CH3OH on Rh(211) at an initial Cp coverage of 1.7 nm⁻², 1.78 nm² of surface per periodic cell by rev-vdW-DF2 (remark: the search may have missed a lower arrangement of the layer) => net adsorbate charge (Bader partitioning of the electron density) 0.00 e, work-function difference between the surface with and without the adsorbate -0.11 eV, highest harmonic vibrational frequency of the adsorbate 3265 cm^-1